Relaxed structures from a DFT study of a regular As-As bond near the interface of Al2O3 on As-terminated GaAs(001)

They can include metastable forms and reference structures, such as a clean host or a free molecule. Learned potentials proposed many of the starting structures, and made any amorphous part.

A periodic cell (Al56As56Ga48H4O78), relaxed in r2SCAN:
242
Lattice="11.3358 0 0 0 11.3358 0 -0.0883 -0.3394 31.3893" pbc="T T T"
As 9.505 3.435 0.318
As 3.687 3.545 0.298
As 1.042 6.461 0.284
As 7.488 7.273 0.334
As 0.861 0.405 0.391
H 11.327 5.428 0.645
As 10.313 10.048 0.574
As 4.936 10.315 0.741
As 7.662 1.731 0.776
Ga 8.404 5.359 1.641
Ga 5.505 2.737 1.738
Ga 2.731 5.294 1.707
Ga 11.198 2.437 1.815
Ga 0.022 8.094 1.819
Ga 5.774 8.292 1.77
Ga 2.827 10.916 1.79
Ga 8.63 11.123 2.065
As 4.241 6.783 3.064
As 4.176 1.177 3.179
As 1.342 3.892 3.183
As 7.009 4.042 3.209
As 9.841 6.734 3.172
As 1.447 9.508 3.25
As 7.136 9.646 3.315
As 10.002 1.141 3.478
Ga 2.803 2.55 4.641
Ga 11.278 5.333 4.598
Ga 5.601 5.437 4.614
Ga 2.87 8.108 4.624
Ga 5.624 11.09 4.603
Ga 8.432 2.606 4.676
Ga 8.524 8.187 4.675
Ga 0.088 10.952 4.731
As 4.214 3.986 6.045
As 1.405 6.723 6.027
As 4.24 9.613 6.021
As 1.451 1.104 6.098
As 7.041 1.133 6.055
As 9.88 3.974 6.083
As 7.049 6.799 6.062
As 9.943 9.578 6.099
Ga 11.309 2.51 7.467
Ga 5.629 2.558 7.457
Ga 2.803 5.352 7.494
Ga 8.458 5.378 7.489
Ga 0.018 8.148 7.472
Ga 5.646 8.225 7.468
Ga 2.851 11.009 7.496
Ga 8.484 11.03 7.457
As 4.255 1.119 8.892
As 9.894 1.1 8.89
As 1.385 3.92 8.896
As 7.048 3.946 8.89
As 4.228 6.797 8.884
As 9.905 6.774 8.888
As 1.413 9.577 8.885
As 7.073 9.619 8.89
Ga 2.816 2.511 10.311
Ga 8.467 2.523 10.302
Ga 11.292 5.335 10.303
Ga 5.646 5.384 10.296
Ga 2.814 8.184 10.328
Ga 8.486 8.184 10.302
Ga -0.029 10.977 10.286
Ga 5.679 11.056 10.31
As 1.393 1.054 11.681
As 4.236 3.97 11.703
As 9.839 3.966 11.724
As 1.387 6.732 11.718
As 7.084 6.763 11.735
As 4.243 9.636 11.697
As 9.876 9.586 11.736
As 7.098 1.103 11.758
Ga 11.251 2.465 13.014
Ga 5.69 2.592 13.106
Ga 11.261 8.105 13.114
Ga 5.681 8.239 13.082
Ga 2.834 11.026 13.144
Ga 2.802 5.333 13.162
Ga 8.444 5.351 13.246
Ga 8.496 11.001 13.212
As 1.359 3.785 14.433
As 9.954 1.107 14.546
As 4.261 1.211 14.484
As 4.288 6.831 14.502
As 1.38 9.511 14.461
As 7.037 9.562 14.615
As 7.033 3.909 14.69
As 9.906 6.745 14.668
Ga 11.226 5.048 15.902
Ga 2.826 8.194 15.92
Ga 0.111 10.99 15.904
Ga 5.661 11.151 15.903
Ga 2.796 2.511 15.991
Ga 5.481 5.325 16.024
Ga 8.53 2.442 16.081
Ga 8.535 8.24 16.119
As 1.912 6.078 17.011
As 9.576 10.161 17.143
As 3.704 10.21 17.15
As 1.852 0.622 17.397
As 3.695 4.359 17.441
As 7.037 1.034 17.548
As 10.131 3.592 17.496
As 7.05 6.694 17.498
H 5.938 2.119 17.727
H 1.416 6.298 18.428
Al 8.694 5.204 18.575
Al 10.038 9.831 19.403
Al 4.244 10.247 19.495
O 9.736 6.102 19.675
Al 6.397 7.381 19.719
O 10.902 8.318 19.946
O 5.068 8.718 20.015
O 5.31 0.273 20.091
O 8.183 4.326 20.141
O 8.409 10.117 20.116
O 2.241 7.481 20.227
O 2.575 10.296 20.167
Al 7.268 0.112 20.277
O 2.727 1.976 20.257
Al 1.478 0.557 20.391
O 5.475 3.233 20.418
Al 1.194 9.059 20.381
O 0.061 10.64 20.407
O 5.133 6.241 20.451
O 8.254 1.587 20.561
Al 4.441 1.779 20.568
O 0.257 1.948 20.596
O 0.355 4.617 20.609
Al 3.946 7.536 20.704
Al 7.242 3.055 20.805
O 2.842 4.669 20.8
Al 1.548 5.898 20.764
O 7.745 7.729 20.791
Al 1.533 3.253 20.925
Al 9.886 4.742 20.902
Al 9.594 7.409 20.902
Al 4.591 4.683 21.13
Al 9.983 1.646 21.276
Al 7.873 9.221 21.859
O 9.694 3.256 22.059
O 9.609 8.885 22.142
O 7.202 10.902 22.112
O 9.737 6.041 22.151
O 1.069 9.037 22.158
O 1.772 0.598 22.269
O 4.396 1.679 22.34
O 3.768 7.693 22.44
Al 10.939 10.107 22.369
O 10.144 0.388 22.489
O 1.329 6.35 22.491
O 7.005 2.895 22.586
O 1.48 3.422 22.872
O 4.839 4.512 22.851
O 4.147 10.222 22.938
Al 3.402 0.366 23.01
Al 2.072 7.894 23.007
O 6.682 8.504 23.17
Al 4.939 8.787 23.267
Al 5.444 2.586 23.439
Al 8.567 3.043 23.408
Al 1.344 1.777 23.555
Al 7.506 0.202 23.745
Al 1.313 5.038 23.677
Al 9.527 5.921 23.868
O 8.633 1.527 24.222
O 11.208 10.309 24.174
O 6.007 0.918 24.362
O 8.495 4.494 24.36
Al 10.046 0.385 24.508
O 2.737 1.108 24.488
O 8.746 7.365 24.453
O 8.651 10.387 24.547
O -0.034 1.783 24.597
Al 4.591 5.032 24.586
O 11.094 5.356 24.616
O 2.749 5.573 24.589
O 2.057 8.457 24.666
Al 6.732 7.643 24.821
O 4.945 3.296 24.945
O 4.922 8.212 24.939
O 6.276 5.909 25.022
Al 9.11 8.864 25.335
Al 0.774 9.495 25.387
Al 7.497 4.872 25.826
Al 3.478 8.968 25.81
O 4.238 10.567 25.934
Al 5.603 0.333 25.991
Al 2.85 0.515 26.173
O 7.572 8.483 26.27
O 10.725 8.718 26.28
Al -0.016 1.941 26.378
Al 10.813 5.11 26.423
Al 2.712 5.99 26.383
O 1.898 10.325 26.39
O 10.302 0.471 26.463
O 4.134 5 26.493
O 8.989 5.592 26.618
Al 4.723 3.349 26.721
O 4.45 1.485 26.836
O 1.706 1.849 26.812
O 6.98 0.01 26.916
O 10.602 3.448 26.905
O 6.564 3.801 26.947
O 1.109 5.572 26.963
O 3.144 7.641 26.962
Al 7.713 8.352 27.999
Al 11.118 8.641 28.1
Al 10.315 0.261 28.23
O 3.709 3.11 28.432
Al 8.818 5.614 28.402
O 7.404 6.685 28.496
Al 6.921 0.037 28.635
Al 1.775 2.353 28.553
O 9.417 8.531 28.62
O 11.143 1.748 28.658
Al 6.819 3.516 28.712
O 10.524 5.444 28.699
O 1.02 7.564 28.688
O 0.18 10.305 28.65
Al 4.44 1.333 28.752
Al 10.508 3.486 28.849
Al 2.95 7.668 28.76
O 8.523 3.926 28.861
Al 1.019 5.695 28.935
O 5.128 -0.308 28.989
O 6.216 1.887 28.961
O 8.808 -0.036 29.078
O 2.647 0.854 29.067
O 1.002 3.836 29.139
O 2.886 5.849 29.081
O 7.144 9.498 29.224
O 4.814 7.759 29.294
O 5.671 4.811 29.366
O 2.885 9.392 29.351
Al 3.912 4.457 29.639
Al 1.722 10.72 29.568
Al 6.078 6.536 29.751
Al 4.664 9.516 29.83
Al 8.825 9.688 29.949
H 7.34 0.812 30.793

A periodic cell (Al56As56Ga48H4O78, charge -1, net moment 1 μB), relaxed in r2SCAN:
242
Lattice="11.3358 0 0 0 11.3358 0 -0.0883 -0.3394 31.3893" pbc="T T T"
As 9.653 3.439 0.045
As 3.661 3.534 0.269
As 1.105 6.528 0.262
As 7.517 7.23 0.31
As 1.101 0.513 0.409
H 0.046 5.471 0.519
As 10.275 10.053 0.498
As 4.911 10.145 0.723
As 6.598 0.594 0.912
Ga 8.575 5.238 1.394
Ga 11.248 2.476 1.57
Ga 2.712 5.281 1.684
Ga 11.312 8.132 1.734
Ga 5.411 2.671 1.751
Ga 5.916 8.165 1.869
Ga 2.859 11.065 1.879
Ga 8.594 10.906 2.04
As 7.096 3.953 3.021
As 1.336 3.847 3.146
As 4.245 6.742 3.051
As 9.861 6.676 3.098
As 1.468 9.498 3.188
As 9.962 1.149 3.256
As 4.196 1.172 3.319
As 7.159 9.53 3.447
Ga 5.664 5.327 4.49
Ga 11.289 5.299 4.541
Ga 8.454 2.546 4.566
Ga 2.86 8.088 4.591
Ga 0.032 10.967 4.588
Ga 2.737 2.544 4.675
Ga 8.572 8.036 4.698
Ga 5.648 11.027 4.682
As 7.092 1.112 6.041
As 9.876 3.924 6.025
As 4.246 3.95 6.003
As 1.41 6.686 5.996
As 7.047 6.683 6.042
As 9.966 9.547 6.038
As 4.223 9.556 6.035
As 1.389 1.05 6.067
Ga 5.645 2.519 7.427
Ga 11.287 2.477 7.438
Ga 0.032 8.124 7.431
Ga 5.656 8.152 7.438
Ga 8.513 10.981 7.426
Ga 2.826 5.322 7.451
Ga 8.469 5.3 7.469
Ga 2.819 10.975 7.469
As 9.911 6.738 8.85
As 4.25 1.084 8.857
As 9.898 1.06 8.883
As 1.393 3.886 8.857
As 7.053 3.895 8.89
As 4.234 6.752 8.875
As 1.408 9.539 8.879
As 7.083 9.57 8.854
Ga 2.819 2.481 10.281
Ga 8.471 2.475 10.296
Ga 5.655 5.343 10.286
Ga 11.303 5.305 10.267
Ga 2.82 8.149 10.311
Ga 8.496 8.144 10.274
Ga -0.026 10.945 10.28
Ga 5.68 11.013 10.27
As 1.401 1.028 11.669
As 7.093 1.06 11.743
As 4.236 3.935 11.693
As 9.849 3.937 11.703
As 1.389 6.699 11.705
As 7.093 6.733 11.722
As 4.251 9.604 11.681
As 9.875 9.552 11.726
Ga 11.258 2.44 13.002
Ga 5.693 2.559 13.093
Ga 11.266 8.077 13.104
Ga 5.69 8.211 13.069
Ga 2.842 10.999 13.129
Ga 2.805 5.304 13.151
Ga 8.455 5.323 13.23
Ga 8.496 10.97 13.203
As 1.358 3.764 14.43
As 9.954 1.085 14.537
As 4.265 1.183 14.478
As 4.293 6.807 14.493
As 1.385 9.488 14.453
As 7.038 9.536 14.614
As 7.039 3.885 14.677
As 9.907 6.723 14.665
Ga 11.228 5.031 15.904
Ga 2.833 8.173 15.913
Ga 0.116 10.972 15.897
Ga 5.661 11.128 15.905
Ga 2.8 2.489 15.979
Ga 5.489 5.305 16.018
Ga 8.536 2.428 16.078
Ga 8.537 8.221 16.121
As 1.922 6.059 17.007
As 9.587 10.137 17.147
As 3.701 10.196 17.159
As 1.853 0.612 17.391
As 3.703 4.335 17.434
As 7.04 1.019 17.545
As 10.121 3.591 17.504
As 7.044 6.688 17.509
H 5.944 2.106 17.715
H 1.445 6.294 18.426
Al 8.694 5.21 18.596
Al 10.029 9.843 19.421
Al 4.23 10.266 19.511
O 9.73 6.113 19.7
Al 6.384 7.396 19.727
O 10.89 8.331 19.967
O 5.057 8.736 20.026
O 5.298 0.296 20.099
O 8.397 10.136 20.121
O 8.176 4.341 20.159
O 2.223 7.494 20.243
O 2.563 10.314 20.187
Al 7.259 0.131 20.291
O 2.711 1.988 20.276
Al 1.464 0.572 20.431
O 5.466 3.252 20.428
Al 1.178 9.076 20.405
O 0.053 10.656 20.417
O 5.114 6.262 20.454
O 8.243 1.607 20.57
Al 4.428 1.799 20.584
O 0.244 1.965 20.618
O 0.344 4.632 20.635
Al 3.93 7.559 20.717
Al 7.233 3.074 20.826
O 2.831 4.682 20.818
Al 1.537 5.912 20.799
O 7.735 7.747 20.796
Al 9.877 4.761 20.937
Al 9.584 7.423 20.927
Al 1.52 3.267 20.961
Al 4.582 4.703 21.141
Al 9.971 1.663 21.299
Al 7.859 9.24 21.868
O 9.682 3.272 22.079
O 7.196 10.925 22.121
O 9.729 6.061 22.183
O 9.594 8.907 22.152
O 1.051 9.056 22.181
O 1.755 0.625 22.301
O 4.382 1.712 22.354
Al 10.92 10.126 22.408
O 10.13 0.404 22.505
O 1.315 6.368 22.519
O 3.75 7.725 22.451
O 6.999 2.916 22.602
O 1.464 3.444 22.907
O 4.841 4.551 22.855
O 4.143 10.258 22.93
Al 3.391 0.399 23.035
Al 2.057 7.913 23.037
O 6.665 8.529 23.165
Al 4.924 8.821 23.274
Al 8.559 3.067 23.434
Al 5.438 2.609 23.456
Al 1.326 1.799 23.604
Al 1.3 5.064 23.723
Al 7.503 0.227 23.757
Al 9.531 5.945 23.912
O 8.624 1.55 24.243
O 11.19 10.33 24.208
O 5.999 0.947 24.361
O 8.483 4.521 24.372
O 2.733 1.132 24.512
O 8.746 7.406 24.457
Al 10.031 0.409 24.572
O -0.055 1.796 24.641
Al 4.592 5.073 24.593
O 2.751 5.619 24.598
O 8.641 10.413 24.566
O 11.091 5.382 24.661
O 2.045 8.494 24.686
Al 6.725 7.676 24.821
O 4.926 3.331 24.946
O 4.911 8.252 24.942
O 6.279 5.944 25.018
Al 9.106 8.892 25.36
Al 0.763 9.524 25.428
Al 7.495 4.909 25.844
Al 3.47 9.016 25.826
Al 5.6 0.378 25.999
O 4.241 10.607 25.953
Al 2.844 0.563 26.213
O 7.547 8.524 26.259
O 10.713 8.754 26.316
Al -0.048 1.98 26.44
Al 2.729 6.039 26.402
O 1.904 10.359 26.406
O 10.28 0.494 26.521
O 4.156 5.058 26.486
Al 10.814 5.136 26.509
O 8.98 5.645 26.611
Al 4.723 3.399 26.727
O 4.459 1.534 26.83
O 1.696 1.906 26.801
O 6.986 0.071 26.916
O 6.556 3.831 26.944
O 10.582 3.479 26.961
O 1.133 5.617 26.971
O 3.159 7.693 26.977
Al 7.677 8.389 27.985
Al 11.09 8.689 28.154
Al 10.306 0.287 28.306
O 3.736 3.164 28.415
Al 8.824 5.673 28.396
O 7.391 6.724 28.481
Al 6.933 0.144 28.635
Al 1.738 2.377 28.552
O 9.363 8.599 28.617
Al 4.442 1.408 28.742
O 11.186 1.768 28.682
Al 6.816 3.576 28.722
O 10.543 5.529 28.653
O 1.034 7.629 28.697
O 0.197 10.343 28.696
Al 2.959 7.719 28.778
O 8.482 4.031 28.872
Al 1.038 5.747 28.931
O 5.138 -0.221 28.987
O 2.67 0.885 28.984
O 6.234 1.941 28.974
O 8.761 -0.025 29.114
Al 10.525 3.532 29.072
O 1.047 3.894 29.139
O 2.905 5.898 29.063
O 7.024 9.508 29.2
O 4.832 7.771 29.291
O 5.652 4.846 29.358
O 2.967 9.439 29.376
Al 3.901 4.495 29.635
Al 1.778 10.763 29.577
Al 6.085 6.546 29.748
Al 4.811 9.54 29.719
Al 8.707 9.681 30.009
H 6.891 0.439 30.847

A periodic cell (Al56As56Ga48H4O78, charge -2), relaxed in r2SCAN:
242
Lattice="11.3358 0 0 0 11.3358 0 -0.0883 -0.3394 31.3893" pbc="T T T"
As 9.633 3.419 0.055
As 1.123 6.566 0.269
As 7.499 7.188 0.268
As 10.296 10.153 0.435
As 3.897 3.872 0.471
H 0.097 5.492 0.574
As 4.954 10.159 0.714
As 6.627 0.631 0.891
Ga 0.023 2.426 1.423
Ga 8.621 5.263 1.392
Ga 11.264 8.239 1.636
Ga 2.924 11.252 1.704
Ga 5.525 2.736 1.813
Ga 2.748 5.462 1.791
Ga 5.964 8.202 1.861
Ga 8.636 10.928 1.992
As 1.492 9.658 3.031
As 1.345 3.904 3.104
As 7.177 4.03 3.069
As 9.903 6.742 3.074
As 4.288 6.876 3.121
As 10.018 1.199 3.184
As 4.24 1.234 3.3
As 7.198 9.583 3.431
Ga 8.559 2.611 4.544
Ga -0.007 5.363 4.508
Ga 5.703 5.404 4.502
Ga 2.876 8.285 4.534
Ga 0.075 11.04 4.523
Ga 2.763 2.621 4.627
Ga 8.615 8.095 4.675
Ga 5.689 11.092 4.654
As 1.451 6.8 5.933
As 1.423 1.119 6.034
As 7.149 1.181 6.005
As 4.274 4.011 5.984
As 9.935 3.999 6.027
As 7.091 6.757 6.044
As 10.015 9.617 6.003
As 4.256 9.66 6.037
Ga -0.001 2.541 7.418
Ga 5.687 2.579 7.393
Ga 2.855 5.416 7.397
Ga 0.066 8.192 7.399
Ga 5.683 8.224 7.418
Ga 8.554 11.044 7.39
Ga 8.507 5.362 7.458
Ga 2.846 11.065 7.457
As 4.286 1.161 8.845
As 1.434 3.967 8.828
As 9.948 6.805 8.834
As 7.118 9.639 8.832
As 9.933 1.122 8.862
As 7.083 3.954 8.874
As 4.263 6.818 8.856
As 1.438 9.607 8.861
Ga -0.002 5.365 10.245
Ga 5.709 11.075 10.248
Ga 8.499 2.53 10.274
Ga 2.851 2.559 10.259
Ga 5.678 5.4 10.265
Ga 2.845 8.211 10.289
Ga 8.523 8.206 10.252
Ga -0.001 11.003 10.26
As 1.427 1.091 11.646
As 7.12 1.115 11.729
As 4.263 3.997 11.688
As 9.876 3.992 11.685
As 1.415 6.758 11.69
As 7.119 6.79 11.704
As 9.899 9.608 11.714
As 4.277 9.662 11.663
Ga 11.276 2.488 12.986
Ga 5.716 2.607 13.078
Ga 2.822 5.361 13.141
Ga 11.287 8.127 13.089
Ga 5.712 8.264 13.052
Ga 2.86 11.053 13.105
Ga 8.477 5.373 13.211
Ga 8.514 11.018 13.19
As 1.37 3.814 14.417
As 1.402 9.542 14.438
As 9.97 1.13 14.526
As 4.283 1.229 14.461
As 4.314 6.861 14.48
As 7.053 9.585 14.607
As 7.06 3.932 14.662
As 9.927 6.77 14.653
Ga 5.669 -0.162 15.899
Ga 11.236 5.071 15.9
Ga 2.847 8.222 15.898
Ga 0.134 11.022 15.892
Ga 2.812 2.53 15.958
Ga 5.505 5.349 16
Ga 8.541 2.462 16.067
Ga 8.556 8.265 16.111
As 1.939 6.101 16.987
As 9.606 10.179 17.149
As 3.701 10.247 17.158
As 1.864 0.665 17.384
As 3.718 4.373 17.412
As 7.036 1.062 17.544
As 10.127 3.618 17.497
As 7.067 6.713 17.491
H 5.941 2.151 17.708
H 1.477 6.343 18.405
Al 8.673 5.196 18.609
Al 9.988 9.844 19.429
Al 4.189 10.293 19.52
O 9.71 6.082 19.72
Al 6.336 7.413 19.685
O 10.832 8.323 19.963
O 5.021 8.763 20.011
O 5.274 0.306 20.134
O 8.345 10.115 20.114
O 8.142 4.315 20.174
O 2.522 10.3 20.217
Al 7.223 0.115 20.317
O 5.033 6.282 20.316
O 2.159 7.466 20.251
O 2.676 1.943 20.362
Al 1.122 9.052 20.417
O 0.016 10.639 20.446
Al 1.428 0.545 20.533
O 5.419 3.247 20.503
O 8.203 1.587 20.591
Al 4.391 1.789 20.667
O 0.212 1.935 20.671
O 0.308 4.595 20.688
Al 3.882 7.577 20.682
O 2.789 4.633 20.81
Al 1.51 5.871 20.835
O 7.683 7.717 20.784
Al 7.195 3.058 20.86
Al 9.542 7.399 20.931
Al 1.487 3.235 21.033
Al 9.844 4.733 20.964
Al 4.545 4.76 21.124
Al 9.933 1.626 21.333
Al 7.805 9.192 21.867
O 9.634 3.237 22.103
O 7.171 10.887 22.142
O 9.702 6.042 22.193
O 9.539 8.874 22.154
O 0.99 9.015 22.191
O 1.697 0.607 22.4
O 4.344 1.643 22.436
O 3.702 7.763 22.409
Al 10.862 10.089 22.44
O 10.056 0.356 22.526
O 6.965 2.835 22.639
O 1.314 6.321 22.554
O 4.803 4.975 22.786
O 1.453 3.407 22.98
Al 2.026 7.885 23.033
O 4.12 10.251 23
Al 3.309 0.35 23.146
O 6.623 8.504 23.175
Al 4.878 8.792 23.288
Al 5.543 2.262 23.538
Al 8.541 3.007 23.475
Al 1.308 1.779 23.742
Al 7.536 0.105 23.792
Al 1.3 5.038 23.789
Al 9.52 5.912 23.924
O 11.166 10.293 24.226
O 8.578 1.485 24.286
O 6.007 0.76 24.429
O 8.467 4.489 24.363
Al 4.596 5.092 24.512
O 8.699 7.358 24.454
O 8.645 10.331 24.612
Al 10.016 0.359 24.657
O 2.688 1.044 24.651
O 11.213 1.771 24.704
O 11.069 5.354 24.686
O 2.751 5.568 24.663
O 2.008 8.425 24.685
O 5.019 3.335 24.759
Al 6.674 7.648 24.836
O 4.869 8.24 24.956
O 6.252 5.928 25.075
Al 9.067 8.802 25.405
Al 0.708 9.423 25.425
Al 7.513 4.908 25.833
Al 3.399 8.957 25.875
Al 5.562 0.245 26.086
O 4.17 10.546 26.131
O 7.5 8.463 26.279
O 10.668 8.648 26.316
O 1.834 10.22 26.426
Al 2.718 0.484 26.463
Al 11.22 1.95 26.541
Al 4.906 3.307 26.519
O 4.154 4.859 26.505
Al 10.785 5.093 26.548
Al 2.749 5.888 26.484
O 10.239 0.42 26.55
O 8.964 5.647 26.609
O 4.549 1.576 26.82
O 1.623 1.972 26.818
O 6.642 3.727 26.866
O 6.973 -0.059 26.955
O 10.463 3.445 26.991
O 1.122 5.504 26.98
O 3.169 7.572 26.981
Al 7.618 8.309 28.007
Al 11.051 8.574 28.165
Al 10.267 0.178 28.34
Al 8.8 5.649 28.402
O 2.68 0.562 28.467
O 7.327 6.638 28.466
O 10.518 5.523 28.627
O 9.314 8.483 28.623
Al 6.928 0.07 28.676
Al 4.432 1.32 28.705
O 11.115 1.687 28.657
Al 1.745 2.279 28.651
O 3.541 2.916 28.733
Al 6.822 3.497 28.68
O 1.027 7.539 28.683
O 0.155 10.227 28.684
Al 2.954 7.611 28.783
O 6.24 1.874 28.944
O 8.461 4.003 28.87
Al 1.011 5.652 28.933
O 5.139 -0.282 29.029
O 2.885 5.774 29.002
O 8.723 -0.144 29.134
Al 10.467 3.464 29.07
O 0.957 3.817 29.157
O 5.613 4.728 29.242
O 6.973 9.405 29.242
O 4.811 7.66 29.311
O 2.98 9.317 29.378
Al 1.781 10.641 29.479
Al 3.881 4.401 29.664
Al 6.038 6.412 29.749
Al 4.827 9.444 29.723
Al 8.669 9.544 30.058
H 6.918 0.485 30.828
As 1.687 0.868 31.385

A periodic cell (Al56As56Ga48H4O78, charge -1, net moment 1 μB), relaxed in r2SCAN:
242
Lattice="11.3358 0 0 0 11.3358 0 -0.0883 -0.3394 31.3893" pbc="T T T"
As 9.91 3.69 0.121
As 3.724 3.522 0.271
As 1.119 6.512 0.275
As 7.512 7.249 0.297
As 1.075 0.452 0.429
As 6.727 0.552 0.448
As 10.265 10.039 0.517
H 0.087 5.491 0.682
As 4.956 10.169 0.693
Ga 8.499 5.34 1.528
Ga 5.553 2.48 1.605
Ga 0.026 2.405 1.655
Ga 2.785 5.273 1.669
Ga 0.005 8.158 1.733
Ga 5.916 8.21 1.856
Ga 2.911 11.048 1.857
Ga 8.491 10.995 1.943
As 7.083 3.893 2.996
As 4.275 6.753 3.042
As 1.39 3.866 3.149
As 9.898 6.708 3.118
As 9.942 1.134 3.231
As 1.504 9.5 3.183
As 4.252 1.171 3.269
As 7.186 9.559 3.415
Ga 5.68 5.314 4.464
Ga 11.311 5.294 4.547
Ga 2.797 2.53 4.643
Ga 8.483 2.557 4.56
Ga 2.886 8.088 4.59
Ga 0.047 10.968 4.559
Ga 5.668 11.028 4.648
Ga 8.576 8.07 4.688
As 1.415 1.054 6.032
As 7.108 1.113 6.022
As 9.898 3.925 6.023
As 4.27 3.95 5.992
As 1.432 6.688 5.989
As 7.066 6.681 6.015
As 4.249 9.562 6.022
As 9.986 9.56 6.028
Ga -0.019 2.473 7.421
Ga 5.669 2.518 7.415
Ga 2.846 5.32 7.441
Ga 0.048 8.131 7.42
Ga 5.675 8.149 7.42
Ga 2.835 10.976 7.448
Ga 8.528 10.991 7.414
Ga 8.485 5.308 7.456
As 4.264 1.086 8.841
As 1.411 3.887 8.846
As 9.926 6.744 8.839
As 7.1 9.571 8.838
As 9.918 1.065 8.87
As 7.07 3.9 8.878
As 4.252 6.754 8.863
As 1.425 9.545 8.867
Ga 2.835 2.482 10.271
Ga 8.488 2.48 10.283
Ga -0.018 5.307 10.255
Ga 5.669 5.345 10.277
Ga 8.509 8.149 10.264
Ga 2.835 8.152 10.299
Ga -0.012 10.947 10.269
Ga 5.693 11.014 10.255
As 1.413 1.031 11.661
As 7.106 1.063 11.729
As 4.248 3.938 11.684
As 9.862 3.941 11.694
As 1.4 6.703 11.694
As 7.105 6.737 11.713
As 4.263 9.607 11.671
As 9.887 9.556 11.718
Ga 11.268 2.442 12.995
Ga 5.705 2.56 13.084
Ga 2.813 5.307 13.142
Ga 11.276 8.079 13.095
Ga 5.701 8.214 13.061
Ga 2.852 11.001 13.121
Ga 8.466 5.326 13.222
Ga 8.505 10.974 13.194
As 1.365 3.768 14.423
As 1.392 9.492 14.446
As 9.961 1.089 14.531
As 4.274 1.185 14.469
As 4.3 6.811 14.483
As 7.045 9.541 14.607
As 7.047 3.889 14.668
As 9.915 6.728 14.659
Ga 11.233 5.034 15.9
Ga 2.841 8.177 15.906
Ga 0.121 10.974 15.893
Ga 5.667 11.133 15.901
Ga 2.807 2.491 15.97
Ga 5.494 5.308 16.009
Ga 8.539 2.43 16.072
Ga 8.541 8.225 16.117
As 1.93 6.061 17
As 9.59 10.141 17.144
As 3.705 10.2 17.154
As 1.858 0.617 17.385
As 3.709 4.336 17.426
As 7.04 1.027 17.542
As 10.12 3.597 17.5
As 7.041 6.693 17.506
H 5.942 2.114 17.706
H 1.456 6.296 18.42
Al 8.684 5.208 18.593
Al 10.017 9.847 19.422
Al 4.22 10.267 19.51
O 9.716 6.112 19.699
Al 6.369 7.396 19.725
O 10.874 8.332 19.97
O 5.043 8.737 20.026
O 5.29 0.295 20.102
O 8.386 10.137 20.125
O 8.165 4.335 20.158
O 2.209 7.495 20.241
O 2.553 10.314 20.188
Al 7.247 0.13 20.299
O 2.702 1.985 20.289
Al 1.454 0.57 20.441
O 5.454 3.25 20.436
O 5.098 6.262 20.45
Al 1.165 9.077 20.406
O 0.043 10.656 20.416
O 8.23 1.605 20.578
Al 4.42 1.796 20.595
O 0.233 1.962 20.623
O 0.33 4.63 20.636
Al 3.916 7.559 20.717
Al 7.22 3.072 20.832
O 2.816 4.681 20.816
Al 1.523 5.912 20.796
O 7.719 7.747 20.797
Al 9.863 4.759 20.935
Al 9.568 7.423 20.924
Al 1.507 3.266 20.963
Al 4.568 4.704 21.144
Al 9.96 1.658 21.305
Al 7.843 9.236 21.875
O 9.669 3.27 22.081
O 7.182 10.923 22.13
O 9.71 6.06 22.179
O 9.578 8.902 22.157
O 1.038 9.056 22.182
O 1.742 0.622 22.31
O 4.381 1.698 22.366
Al 10.905 10.117 22.416
O 10.122 0.398 22.511
O 1.298 6.368 22.515
O 3.734 7.723 22.451
O 6.984 2.907 22.611
O 1.448 3.441 22.909
O 4.824 4.564 22.856
O 4.127 10.253 22.94
Al 3.377 0.394 23.043
Al 2.041 7.911 23.04
O 6.649 8.525 23.172
Al 4.907 8.815 23.282
Al 8.547 3.064 23.437
Al 5.436 2.58 23.48
Al 1.314 1.799 23.611
Al 1.282 5.063 23.717
Al 7.489 0.222 23.768
Al 9.51 5.948 23.905
O 8.615 1.547 24.244
O 11.169 10.315 24.217
O 5.999 0.939 24.404
O 8.466 4.522 24.37
O 2.725 1.136 24.516
O 8.734 7.404 24.467
Al 10.019 0.402 24.578
O -0.066 1.789 24.649
Al 4.574 5.073 24.588
O 2.73 5.618 24.595
O 8.622 10.411 24.579
O 11.071 5.384 24.653
O 2.026 8.486 24.69
Al 6.705 7.679 24.832
O 4.914 3.334 24.948
O 6.26 5.946 25.02
O 4.891 8.25 24.95
Al 9.092 8.89 25.373
Al 0.745 9.514 25.441
Al 7.473 4.91 25.837
Al 3.452 9.026 25.835
O 4.245 10.608 25.971
Al 5.613 0.375 26.062
Al 2.845 0.562 26.213
O 7.531 8.526 26.266
O 10.695 8.75 26.334
Al 2.706 6.044 26.394
O 1.904 10.355 26.396
O 10.261 0.481 26.518
Al -0.063 1.964 26.451
O 4.132 5.057 26.485
Al 10.794 5.149 26.49
O 8.956 5.63 26.617
Al 4.7 3.4 26.728
O 4.439 1.543 26.844
O 1.681 1.899 26.804
O 10.568 3.485 26.946
O 6.541 3.834 26.945
O 6.974 0.106 27.025
O 1.109 5.624 26.967
O 3.129 7.693 26.978
Al 7.662 8.403 27.996
Al 11.055 8.694 28.183
Al 10.27 0.274 28.306
O 3.68 3.173 28.412
Al 8.794 5.663 28.402
Al 1.758 2.401 28.542
O 7.375 6.725 28.479
O 10.516 5.516 28.647
O 9.332 8.623 28.645
O 11.131 1.776 28.661
Al 6.788 3.582 28.718
O 1 7.623 28.714
O 0.185 10.351 28.69
Al 6.889 0.164 28.77
Al 4.41 1.414 28.765
Al 2.935 7.717 28.778
O 8.473 4.004 28.899
Al 1.014 5.748 28.933
O 5.076 -0.221 28.977
O 2.636 0.897 29.005
O 6.176 1.974 29.01
Al 10.516 3.537 28.951
O 1.014 3.893 29.117
O 2.874 5.897 29.076
O 8.752 -0.015 29.154
O 6.975 9.491 29.207
O 5.63 4.855 29.343
O 4.801 7.761 29.279
O 2.936 9.434 29.372
Al 3.882 4.496 29.642
Al 1.759 10.764 29.574
Al 6.061 6.553 29.738
Al 4.79 9.534 29.713
Al 8.631 9.714 30.065
H 8.749 2.275 31.377
